Relaxed structures from a DFT study of interstitial H at the (011) twin boundary in monoclinic HfO2

They can include metastable forms and reference structures, such as a clean host or a free molecule. Learned potentials proposed many of the starting structures, and made any amorphous part.

A periodic cell (HHf108O216, charge +1), relaxed in r2SCAN:
325
Lattice="9.3556 -7.3571 0 5.9847 7.3571 0 -0.0218 0.1695 32.8333" pbc="T T T"
O 9.642 -6.744 0.236
O 5.399 0.612 0.234
O 10.513 0.613 0.236
O 5.951 -1.962 1.121
O 11.064 -1.962 1.122
O 6.822 5.396 1.123
O 3.03 0.946 1.434
O 8.144 0.946 1.435
O 13.257 0.946 1.436
Hf 9.02 -5.007 1.47
O 8.329 -2.899 1.457
Hf 4.779 2.35 1.469
Hf 9.892 2.351 1.47
O 4.087 4.459 1.457
O 9.2 4.458 1.458
Hf 4.327 -0.87 1.658
Hf 9.441 -0.87 1.659
Hf 14.554 -0.87 1.66
O 10.747 -4.427 2.327
O 6.507 2.93 2.324
O 11.62 2.93 2.326
O 9.554 -6.734 2.7
O 5.312 0.624 2.698
O 10.424 0.624 2.7
Hf 6.784 -2.791 2.967
Hf 11.897 -2.791 2.967
Hf 7.654 4.566 2.969
O 2.71 -0.864 3.208
O 7.824 -0.864 3.21
O 12.936 -0.863 3.21
O 7.92 -4.645 3.378
Hf 2.065 1.169 3.352
Hf 7.179 1.169 3.354
Hf 12.291 1.169 3.356
O 3.677 2.713 3.374
O 8.791 2.713 3.377
O 5.009 -1.904 3.481
O 10.123 -1.904 3.481
O 5.879 5.452 3.483
O 10.346 -5.428 4.929
O 6.107 1.933 4.926
O 11.222 1.933 4.93
O 7.418 -2.73 5.006
O 12.532 -2.728 5.006
O 8.289 4.631 5.008
Hf 3.907 -1.237 5.059
Hf 9.022 -1.237 5.061
Hf 14.132 -1.236 5.062
O 3.239 0.801 5.158
O 8.354 0.799 5.161
O 13.468 0.801 5.162
Hf 8.556 -4.6 5.425
Hf 4.317 2.758 5.421
Hf 9.43 2.757 5.424
O 4.589 -3.002 6.046
O 9.704 -3.005 6.047
O 5.647 -0.649 5.979
O 10.764 -0.646 5.976
O 6.521 6.709 5.975
O 5.458 4.356 6.054
Hf 1.667 0.925 6.658
Hf 6.785 0.921 6.665
Hf 11.9 0.926 6.672
O 6.998 -4.492 6.928
Hf 6.36 -2.451 6.923
Hf 11.472 -2.443 6.926
O 2.754 2.866 6.929
O 7.864 2.864 6.924
Hf 7.227 4.912 6.928
O 7.923 -0.962 7.05
O 2.81 -0.951 7.052
O 13.038 -0.952 7.055
O 9.262 -5.557 7.248
O 5.022 1.805 7.231
O 10.137 1.809 7.237
O 5.224 -1.812 8.516
O 10.337 -1.794 8.513
O 6.097 5.575 8.521
O 2.31 0.973 8.711
O 7.426 0.965 8.704
O 12.558 0.973 8.713
Hf 8.132 -4.895 8.812
O 7.491 -2.863 8.828
O 12.616 -2.846 8.82
Hf 3.901 2.465 8.794
Hf 8.99 2.452 8.797
O 8.361 4.496 8.819
Hf 3.472 -0.933 9.059
Hf 8.567 -0.924 9.067
Hf 13.688 -0.914 9.073
O 9.91 -4.345 9.693
O 5.657 3.013 9.691
O 10.756 3.009 9.701
O 8.836 -6.688 9.834
O 4.589 0.657 9.764
O 9.699 0.653 9.77
Hf 5.911 -2.752 10.309
Hf 11.046 -2.738 10.299
Hf 6.792 4.605 10.311
O 1.897 -0.805 10.569
O 6.994 -0.801 10.591
O 12.115 -0.789 10.597
Hf 1.289 1.208 10.584
Hf 6.337 1.24 10.668
Hf 11.431 1.241 10.664
O 2.835 2.74 10.738
O 7.931 2.741 10.748
O 7.047 -4.606 10.762
O 4.132 -1.92 10.827
O 9.251 -1.922 10.822
O 5.003 5.431 10.829
O 9.509 -5.275 12.259
O 5.23 1.913 12.259
O 10.343 1.907 12.272
O 6.519 -2.698 12.398
O 11.653 -2.724 12.375
Hf 3.05 -1.158 12.387
Hf 8.16 -1.173 12.383
Hf 13.289 -1.154 12.39
O 7.422 4.671 12.374
H 9.937 -4.442 12.524
O 2.363 0.881 12.525
O 7.522 0.865 12.54
O 12.635 0.883 12.549
Hf 7.529 -4.525 12.805
Hf 3.472 2.802 12.769
Hf 8.566 2.801 12.77
O 5.796 6.814 13.031
O 4.903 -0.606 13.069
O 10.018 -0.628 13.065
O 8.848 -2.963 13.378
O 9.703 4.438 13.418
O 4.61 4.453 13.414
Hf 5.911 0.883 14.084
Hf 10.994 0.865 14.099
Hf 0.806 0.855 14.174
O 11.234 -4.46 14.281
O 6.097 -4.438 14.317
Hf 5.412 -2.312 14.327
Hf 10.545 -2.326 14.309
O 7.204 -0.951 14.32
O 2.1 -0.939 14.328
O 12.308 -0.947 14.313
O 7.009 2.919 14.284
Hf 6.342 5.016 14.27
O 8.497 -5.39 14.597
O 4.275 1.977 14.613
O 9.378 1.965 14.622
O 4.835 -0.577 15.527
O 9.946 -0.583 15.521
O 5.71 6.755 15.502
Hf 7.397 -4.621 16.072
O 6.62 -2.69 16.096
O 11.725 -2.688 16.076
Hf 13.185 -1.05 16.144
O 1.931 0.954 16.15
Hf 8.254 2.739 16.065
Hf 3.158 2.751 16.063
O 7.481 4.67 16.084
O 4.015 -2.89 16.247
O 9.129 -2.895 16.233
Hf 2.965 -1.047 16.169
Hf 8.066 -1.038 16.152
O 12.179 0.949 16.156
O 7.056 0.956 16.15
O 4.865 4.45 16.274
O 8.542 -5.41 17.53
O 4.285 1.939 17.529
O 9.407 1.946 17.528
Hf 5.375 -2.547 17.833
Hf 10.481 -2.546 17.821
Hf 6.235 4.81 17.826
O 11.25 -4.515 17.947
O 1.772 -1.023 17.903
O 6.885 -1.02 17.901
O 12.003 -1.031 17.894
O 6.135 -4.52 17.951
O 7.002 2.839 17.95
Hf 0.801 0.871 18.077
Hf 5.912 0.873 18.059
Hf 11.029 0.869 18.056
O 4.384 -0.719 18.241
O 9.504 -0.717 18.246
O 14.617 -0.714 18.244
O 8.887 -3.094 19.018
O 4.653 4.26 19.037
O 9.763 4.262 19.026
Hf 7.678 -4.666 19.413
Hf 3.438 2.692 19.412
Hf 8.553 2.689 19.41
O 2.331 0.801 19.616
O 7.445 0.801 19.611
O 12.559 0.799 19.608
Hf 2.955 -1.255 19.725
Hf 8.07 -1.25 19.722
Hf 13.181 -1.254 19.721
O 6.511 -2.698 19.815
O 11.622 -2.698 19.815
O 7.384 4.659 19.817
O 9.311 -5.835 19.916
O 5.068 1.518 19.91
O 10.184 1.52 19.91
O 4.259 -1.6 21.235
O 9.37 -1.602 21.234
O 5.13 5.761 21.234
O 7.01 -4.662 21.414
O 2.768 2.697 21.416
O 7.881 2.695 21.414
Hf 1.198 1.236 21.518
Hf 6.31 1.236 21.512
Hf 11.422 1.235 21.511
O 1.873 -0.781 21.608
O 6.986 -0.78 21.605
O 12.099 -0.781 21.605
Hf 5.871 -2.738 21.834
Hf 10.984 -2.738 21.833
Hf 6.741 4.619 21.833
O 9.741 -4.286 22.225
O 5.498 3.07 22.221
O 10.612 3.07 22.222
O 8.912 -6.66 22.629
O 4.668 0.697 22.626
O 9.781 0.696 22.624
Hf 3.44 -0.852 23.072
Hf 8.552 -0.852 23.071
Hf 13.666 -0.851 23.07
O 7.447 -2.809 23.285
O 12.56 -2.808 23.285
O 8.317 4.548 23.285
Hf 8.112 -4.836 23.38
Hf 3.871 2.522 23.379
Hf 8.983 2.521 23.378
O 2.306 1.065 23.477
O 7.42 1.064 23.476
O 12.533 1.065 23.476
O 5.079 -1.955 23.646
O 10.193 -1.953 23.646
O 5.95 5.403 23.646
O 9.362 -5.229 24.924
O 5.12 2.128 24.923
O 10.232 2.128 24.922
O 2.775 -0.887 25.091
O 7.888 -0.887 25.091
O 13.002 -0.887 25.091
Hf 6.327 -2.347 25.208
Hf 11.44 -2.346 25.207
Hf 7.198 5.011 25.207
O 6.994 -4.374 25.286
O 2.753 2.984 25.287
O 7.866 2.983 25.286
Hf 1.642 1.024 25.512
Hf 6.756 1.024 25.511
Hf 11.869 1.024 25.511
O 5.525 -0.523 25.944
O 10.639 -0.523 25.945
O 6.397 6.835 25.945
O 4.695 -2.896 26.347
O 9.808 -2.896 26.347
O 5.566 4.461 26.347
Hf 9.438 2.911 26.75
Hf 8.567 -4.446 26.751
Hf 4.325 2.912 26.75
O 3.212 0.954 26.966
O 8.325 0.954 26.965
O 13.438 0.954 26.965
Hf 3.888 -1.061 27.074
Hf 9.001 -1.061 27.074
Hf 14.114 -1.061 27.074
O 7.427 -2.516 27.156
O 12.541 -2.516 27.156
O 8.299 4.841 27.156
O 10.183 -5.584 27.333
O 5.941 1.773 27.332
O 11.054 1.773 27.332
O 5.128 -1.349 28.659
O 10.241 -1.349 28.659
O 5.999 6.009 28.659
O 7.925 -4.483 28.754
O 3.683 2.875 28.754
O 8.797 2.875 28.753
Hf 2.127 1.429 28.861
Hf 7.24 1.429 28.861
Hf 12.354 1.429 28.861
O 2.755 -0.623 28.964
O 7.868 -0.623 28.964
O 12.982 -0.623 28.964
Hf 6.757 -2.516 29.173
Hf 11.871 -2.517 29.173
Hf 7.629 4.841 29.173
O 5.541 -4.085 29.533
O 10.655 -4.085 29.533
O 6.412 3.272 29.533
O 0.683 0.89 30.313
O 5.795 0.89 30.311
O 10.909 0.89 30.312
Hf 4.282 -0.693 30.522
Hf 9.395 -0.693 30.522
Hf 14.509 -0.693 30.522
O 8.306 -2.67 30.626
O 4.064 4.687 30.626
O 9.178 4.687 30.626
O 3.304 1.209 30.68
O 8.417 1.209 30.68
O 13.53 1.209 30.68
Hf 9.081 -4.637 30.762
Hf 4.839 2.72 30.762
Hf 9.953 2.721 30.762
O 5.911 -1.763 31.04
O 11.024 -1.763 31.04
O 6.782 5.594 31.04
O 10.463 -4.272 32.297
O 6.221 3.084 32.297
O 11.335 3.085 32.296
O 3.149 -0.776 32.419
O 8.263 -0.775 32.419
O 13.376 -0.775 32.419
Hf 2.138 1.223 32.442
Hf 7.253 1.222 32.443
Hf 12.366 1.223 32.444
O 7.849 -4.492 32.505
Hf 7.055 -2.57 32.514
Hf 12.168 -2.57 32.514
O 3.607 2.865 32.505
O 8.72 2.865 32.505
Hf 7.925 4.787 32.514

A periodic cell (HHf108O216, charge +1), relaxed in r2SCAN:
325
Lattice="9.3556 -7.3571 0 5.9847 7.3571 0 -0.0218 0.1695 32.8333" pbc="T T T"
O 9.634 -6.753 0.226
O 5.392 0.605 0.227
O 10.505 0.604 0.226
O 5.947 -1.966 1.115
O 11.061 -1.967 1.116
O 6.818 5.39 1.115
O 8.326 -2.904 1.449
O 3.026 0.94 1.427
O 8.14 0.94 1.427
O 13.254 0.94 1.427
O 4.083 4.453 1.45
O 9.197 4.454 1.448
Hf 9.019 -5.011 1.46
Hf 4.775 2.345 1.462
Hf 9.89 2.346 1.461
Hf 4.324 -0.875 1.652
Hf 9.438 -0.874 1.652
Hf 14.551 -0.875 1.652
O 10.745 -4.431 2.318
O 6.503 2.926 2.317
O 11.618 2.926 2.315
O 9.551 -6.737 2.69
O 5.309 0.62 2.692
O 10.423 0.621 2.69
Hf 6.781 -2.795 2.96
Hf 11.894 -2.795 2.96
Hf 7.653 4.562 2.959
O 2.707 -0.868 3.202
O 7.821 -0.868 3.202
O 12.935 -0.868 3.202
Hf 2.062 1.165 3.347
Hf 7.176 1.165 3.347
Hf 12.291 1.165 3.345
O 7.917 -4.649 3.367
O 3.674 2.707 3.367
O 8.788 2.708 3.365
O 5.006 -1.909 3.472
O 10.121 -1.906 3.474
O 5.879 5.45 3.474
O 10.347 -5.431 4.918
O 6.106 1.927 4.918
O 11.221 1.93 4.915
O 7.418 -2.731 4.997
O 12.53 -2.732 4.997
O 8.289 4.625 4.997
Hf 3.907 -1.24 5.052
Hf 9.018 -1.24 5.052
Hf 14.133 -1.241 5.052
O 3.239 0.796 5.153
O 8.354 0.798 5.152
O 13.467 0.797 5.154
Hf 8.559 -4.601 5.413
Hf 4.316 2.754 5.413
Hf 9.431 2.758 5.411
O 4.592 -3.005 6.035
O 9.705 -3.006 6.032
O 5.649 -0.651 5.97
O 10.758 -0.65 5.976
O 5.461 4.35 6.035
O 6.516 6.706 5.975
Hf 1.673 0.919 6.658
Hf 6.785 0.919 6.657
Hf 11.897 0.922 6.652
O 6.999 -4.49 6.919
Hf 11.469 -2.452 6.917
Hf 6.358 -2.448 6.92
O 2.754 2.861 6.916
O 7.866 2.861 6.914
Hf 7.227 4.905 6.917
O 2.81 -0.965 7.043
O 7.925 -0.961 7.045
O 13.036 -0.964 7.043
O 9.273 -5.542 7.229
O 5.026 1.806 7.226
O 10.143 1.818 7.221
O 5.223 -1.81 8.508
O 10.324 -1.829 8.509
O 6.091 5.538 8.509
O 2.319 0.966 8.695
O 7.433 0.964 8.697
O 12.549 0.968 8.689
Hf 8.134 -4.905 8.787
O 7.504 -2.858 8.828
O 12.607 -2.866 8.814
Hf 3.89 2.445 8.788
Hf 8.999 2.448 8.781
O 8.364 4.489 8.818
Hf 3.457 -0.927 9.057
Hf 8.572 -0.919 9.063
Hf 13.691 -0.931 9.052
O 9.881 -4.344 9.721
O 9.729 0.655 9.723
O 5.656 2.996 9.699
O 10.763 3.011 9.696
O 8.839 -6.712 9.754
O 4.597 0.646 9.76
Hf 5.924 -2.754 10.299
Hf 11.042 -2.761 10.291
Hf 6.8 4.587 10.3
O 1.885 -0.808 10.576
O 7.009 -0.802 10.582
O 12.121 -0.803 10.579
Hf 11.468 1.238 10.611
O 7.068 -4.622 10.733
Hf 1.228 1.228 10.656
Hf 6.338 1.227 10.657
O 2.829 2.729 10.735
O 7.945 2.716 10.745
O 4.14 -1.924 10.816
O 5.004 5.408 10.812
O 9.305 -1.848 10.861
O 10.337 1.825 12.243
O 9.481 -5.482 12.258
O 5.242 1.89 12.267
O 6.568 -2.702 12.366
O 11.671 -2.714 12.366
Hf 3.051 -1.186 12.369
Hf 8.153 -1.193 12.397
Hf 13.306 -1.194 12.366
O 7.433 4.634 12.365
O 12.664 0.849 12.508
O 2.426 0.851 12.524
O 7.528 0.844 12.555
Hf 7.725 -4.564 12.742
Hf 3.471 2.76 12.747
Hf 8.563 2.764 12.759
O 5.807 6.716 13.024
O 4.912 -0.642 13.068
O 9.927 -0.647 13.345
O 8.868 -2.975 13.364
O 4.592 4.421 13.427
O 9.723 4.388 13.388
Hf 11.135 0.917 13.988
Hf 0.794 0.855 14.071
Hf 5.903 0.857 14.086
O 6.149 -4.469 14.235
Hf 10.611 -2.454 14.225
O 11.272 -4.487 14.262
Hf 5.432 -2.366 14.27
O 2.106 -0.957 14.307
O 7.181 -0.979 14.324
O 12.266 -0.938 14.306
O 7.045 2.904 14.284
Hf 6.338 5.004 14.256
O 8.536 -5.387 14.616
O 4.289 1.949 14.624
O 9.443 1.956 14.656
O 4.848 -0.637 15.533
O 5.696 6.738 15.472
H 9.547 0.693 15.606
O 11.714 -2.692 16.043
O 9.865 -0.169 15.975
Hf 7.338 -4.699 16.051
O 6.598 -2.755 16.09
Hf 13.196 -1.079 16.131
Hf 2.952 -1.034 16.148
O 12.214 0.936 16.12
O 7.045 0.956 16.145
Hf 3.172 2.744 16.064
Hf 8.249 2.795 16.071
O 7.45 4.691 16.081
O 9.213 -2.68 16.151
Hf 7.941 -1.069 16.165
O 1.949 0.947 16.152
O 3.963 -2.927 16.264
O 4.851 4.426 16.287
O 8.558 -5.374 17.498
O 4.278 1.932 17.54
O 9.365 1.972 17.552
Hf 5.336 -2.578 17.834
Hf 10.479 -2.548 17.839
Hf 6.227 4.816 17.84
O 6.102 -4.55 17.939
O 11.249 -4.504 17.939
O 12.006 -1.055 17.864
O 1.768 -1.025 17.901
O 6.874 -1.043 17.899
O 6.987 2.845 17.938
Hf 10.955 0.827 18.028
Hf 0.798 0.875 18.056
Hf 5.899 0.872 18.069
O 14.602 -0.706 18.222
O 4.388 -0.724 18.256
O 9.578 -0.744 18.468
O 8.841 -3.106 18.966
O 4.639 4.263 19.037
O 9.739 4.265 19.034
Hf 7.643 -4.683 19.395
Hf 3.428 2.693 19.419
Hf 8.533 2.688 19.416
O 2.317 0.805 19.607
O 7.426 0.786 19.612
O 12.531 0.78 19.589
Hf 2.941 -1.251 19.725
Hf 13.159 -1.251 19.715
O 6.479 -2.723 19.811
O 11.611 -2.706 19.821
Hf 8.054 -1.273 19.753
O 7.363 4.658 19.815
O 9.292 -5.837 19.899
O 5.059 1.523 19.914
O 10.175 1.548 19.904
O 4.242 -1.608 21.236
O 5.109 5.758 21.228
O 9.329 -1.663 21.262
O 6.995 -4.677 21.405
O 2.752 2.688 21.417
O 7.859 2.69 21.419
Hf 1.174 1.231 21.509
Hf 6.295 1.227 21.519
Hf 11.4 1.226 21.496
O 1.857 -0.783 21.601
O 6.965 -0.792 21.613
O 12.075 -0.79 21.6
Hf 5.85 -2.752 21.834
Hf 10.973 -2.752 21.841
Hf 6.719 4.615 21.832
O 9.73 -4.301 22.231
O 5.48 3.064 22.224
O 10.598 3.058 22.229
O 8.892 -6.67 22.619
O 4.651 0.689 22.625
O 9.754 0.682 22.604
Hf 3.422 -0.86 23.07
Hf 8.536 -0.868 23.08
Hf 13.645 -0.858 23.066
O 7.426 -2.823 23.287
O 12.549 -2.816 23.288
O 8.3 4.541 23.281
Hf 8.092 -4.849 23.376
Hf 3.853 2.511 23.38
Hf 8.965 2.511 23.375
O 2.289 1.055 23.474
O 7.402 1.053 23.478
O 12.514 1.053 23.472
O 5.061 -1.963 23.646
O 5.934 5.402 23.642
O 10.184 -1.959 23.652
O 9.343 -5.242 24.92
O 5.104 2.117 24.922
O 10.213 2.11 24.918
O 2.76 -0.896 25.089
O 7.873 -0.9 25.093
O 12.988 -0.894 25.09
Hf 6.309 -2.359 25.207
Hf 11.429 -2.355 25.212
Hf 7.182 5.002 25.204
O 6.977 -4.387 25.285
O 2.737 2.973 25.285
O 7.85 2.974 25.282
Hf 1.627 1.015 25.509
Hf 6.741 1.014 25.511
Hf 11.855 1.014 25.509
O 5.51 -0.533 25.942
O 10.626 -0.533 25.948
O 6.383 6.825 25.943
O 4.678 -2.907 26.342
O 9.794 -2.906 26.346
O 5.55 4.452 26.341
Hf 8.553 -4.456 26.747
Hf 4.312 2.902 26.748
Hf 9.423 2.9 26.746
O 3.198 0.945 26.962
O 8.311 0.944 26.962
O 13.425 0.945 26.963
Hf 3.872 -1.071 27.071
Hf 8.987 -1.072 27.073
Hf 14.101 -1.07 27.072
O 7.412 -2.527 27.152
O 12.528 -2.526 27.154
O 8.283 4.832 27.151
O 10.17 -5.593 27.329
O 5.927 1.764 27.33
O 11.041 1.766 27.328
O 5.116 -1.36 28.653
O 10.23 -1.36 28.656
O 8.785 2.866 28.749
O 5.987 5.998 28.654
O 7.914 -4.491 28.75
O 3.672 2.866 28.75
Hf 2.115 1.42 28.857
Hf 7.229 1.42 28.858
Hf 12.342 1.42 28.856
O 2.743 -0.633 28.959
O 7.857 -0.633 28.96
O 12.971 -0.632 28.96
Hf 6.746 -2.526 29.17
Hf 11.86 -2.526 29.171
Hf 7.617 4.831 29.169
O 5.53 -4.094 29.529
O 10.644 -4.094 29.53
O 6.402 3.263 29.529
O 0.67 0.881 30.304
O 5.784 0.881 30.304
O 10.897 0.882 30.304
Hf 4.272 -0.702 30.516
Hf 9.386 -0.701 30.518
Hf 14.5 -0.701 30.517
O 8.297 -2.679 30.621
O 4.056 4.678 30.621
O 9.169 4.678 30.62
O 3.292 1.201 30.674
O 8.406 1.201 30.674
O 13.519 1.201 30.674
Hf 9.071 -4.646 30.758
Hf 4.829 2.711 30.758
Hf 9.943 2.712 30.757
O 5.901 -1.772 31.035
O 11.015 -1.771 31.036
O 6.773 5.586 31.035
O 10.452 -4.281 32.294
O 6.211 3.076 32.292
O 11.324 3.076 32.292
O 3.142 -0.782 32.412
O 8.255 -0.782 32.412
O 13.369 -0.782 32.412
Hf 2.132 1.215 32.438
Hf 7.245 1.216 32.438
Hf 12.359 1.215 32.438
O 7.839 -4.499 32.499
Hf 7.049 -2.576 32.508
Hf 12.163 -2.576 32.509
O 3.598 2.858 32.499
O 8.711 2.858 32.499
Hf 7.92 4.781 32.508
